compound & symmetry & method & result \\
\hline
Ce2CuMnS5 & Cmc2_1 & DFT-r2SCAN & mean Bader basin volume V_Bader of Ce 19.0 Å³; mean Bader basin volume V_Bader of Cu 12.3 Å³; mean Bader basin volume V_Bader of Mn 11.0 Å³; mean Bader basin volume V_Bader of S 23.6 Å³ \\
La5Pt3 & P6_3/mcm & DFT-r2SCAN & mean Bader basin volume V_Bader of La 25.2 Å³; mean Bader basin volume V_Bader of Pt 32.6 Å³ \\
PdSCl2 & P-1 & r2SCAN+rVV10 & mean Bader basin volume V_Bader of Pd 17.3 Å³; mean Bader basin volume V_Bader of S 18.7 Å³; mean Bader basin volume V_Bader of Cl 26.5 Å³ \\
YbCuAs2 & P4/nmm & DFT-r2SCAN & mean Bader basin volume V_Bader of Yb 15.2 Å³; mean Bader basin volume V_Bader of Cu 12.8 Å³; mean Bader basin volume V_Bader of As 23.0 Å³ \\
CaLa2Al2 & Cmmm & DFT-r2SCAN & mean Bader basin volume V_Bader of Ca 31.0 Å³; mean Bader basin volume V_Bader of La 32.8 Å³; mean Bader basin volume V_Bader of Al 32.9 Å³ \\
ZnCr2Se4 & Fd-3m & DFT-r2SCAN & mean Bader basin volume V_Bader of Zn 15.0 Å³; mean Bader basin volume V_Bader of Cr 10.6 Å³; mean Bader basin volume V_Bader of Se 27.5 Å³ \\
Rb3SnS3 & C2/m & r2SCAN+rVV10 & mean Bader basin volume V_Bader of Rb 29.6 Å³; mean Bader basin volume V_Bader of Sn 21.2 Å³; mean Bader basin volume V_Bader of S 39.6 Å³ \\
Sr2GaSn & Amm2 & DFT-r2SCAN & mean Bader basin volume V_Bader of Sr 22.9 Å³; mean Bader basin volume V_Bader of Ga 39.5 Å³; mean Bader basin volume V_Bader of Sn 46.9 Å³ \\